Calculated properties

Q: What does HSE06 give for Ag2CdGeS4 [I-42m] ([100] axis strained uniaxially by -1%)?
A: The calculated min. direct gap is 1.659 eV, the strain-induced change in total energy is 0.227 meV per atom and the uniaxial stress (tension positive) is -0.311 GPa.
In the lab, unstrained Ag2CdGeS4 (orthorhombic, Pna2_1, Pna21) shows a band gap of 2.32 eV.

Q: What does r²SCAN give for CaMg2NBi [P4/mmm]?
A: The E_form is -0.82 eV atom⁻¹.

Q: What does PET-MAD-S 1.6 (machine-learned potential) give for palladium tetrachloride (PdCl4) [I4_1md]?
A: The E_form is -0.41 eV atom⁻¹.

Q: What does rVV10 give for Zr3S2Se4 [P-3m1]?
A: The E_form is -1.44 eV atom⁻¹.

Q: What does r²SCAN give for BeZnGe2As4 [I-4] (applied [100]–[001] shear of +2.25%)?
A: The strain-induced change in total energy is 2.112 meV per atom and the shear stress component is 1.424 GPa.

Q: What does vdW-DF3-opt1 give for Pb3Zn2STe4 [Cm]?
A: The reciprocal of the direction-averaged inverse hole effective mass is 0.643 m₀.

Task: estimate the optPBE-vdW result for Na2In2SeTe3 [C2].
Answer: E_form -0.65 eV atom⁻¹

Q: What does r2SCAN+rVV10 give for MgPb3Sn2Te6 [C2/m] (at 8 GPa)?
A: The calculated min. direct gap is 0.497 eV.

Task: estimate the HSE06 result for monoclinic yttrium oxide [C2/m] ([100] axis strained uniaxially by +0.75%).
Answer: calculated band-gap energy 5.62 eV
In experiments on unstrained Y2O3 (Ia-3), the band gap is 5.6 eV (approximate).

Task: estimate the HISS result for HgMg3S2Te2 [Cm].
Answer: calculated band-gap energy 1.37 eV

Q: What does PET-OMAD-S (machine-learned potential) give for Ti2NbAl3 [Cmmm]?
A: The incompressibility is 114 GPa.

Q: What does PBEsol give for Ag5In [R32]?
A: The DOS within ~0.2 eV of EF is 0.272 states/eV per atom, the modulus of rigidity (Hill average) is 29.11 GPa, the Young's modulus (Voigt–Reuss–Hill average) is 80.26 GPa, the c11 is 156.2 GPa, the c12 is 104.1 GPa and the c13 is 74.84 GPa.

Task: estimate the r²SCAN result for TaW2Mo [Pm].
Answer: E_form -0.09 eV atom⁻¹

Task: estimate the HSE06 result for Nb2MoAl [P42/mmc].
Answer: calculated band-gap energy 0.00 eV

Q: What does MACE-MPA-0+D3(BJ) (machine-learned potential) give for PbMnBr2I2 [C2/m]?
A: The modulus of rigidity (Hill average) is 8.61 GPa, the Young's modulus (Voigt–Reuss–Hill average) is 21.72 GPa and the Hill-averaged Poisson ratio is 0.261.

Task: estimate the PET-MAD-S 1.6+D3(BJ) (machine-learned potential) result for H5NBr2 [Imm2].
Answer: cell volume per atom 15.8 Å^3/atom